DFT results

r2SCAN gives an Ar interstitial (Arᵢ) in cubic CoGaSn [F4̄3m] an Ar–host binding energy for a single guest atom of -7.12 eV, a change in cell volume induced by one extra argon atom of 28.1 Å^3 and a M_tot(host cell + one Ar atom) − M_tot(host cell) of 0.60 Bohr magnetons.
r2SCAN gives an Ar interstitial (Arᵢ) in orthorhombic ZnGa [Cmcm] (remark: for that concentration alone, with the framework broken) an Ar–host binding energy for a single guest atom of -2.31 eV.
r2SCAN+rVV10 gives an Ar interstitial (Arᵢ) in cubic In₄As₃P [P4̄3m] an Ar–host binding energy for a single guest atom of -3.05 eV, a change in cell volume induced by one extra argon atom of 24.6 Å^3 and a M_tot(host cell + one Ar atom) − M_tot(host cell) of 0.00 Bohr magnetons.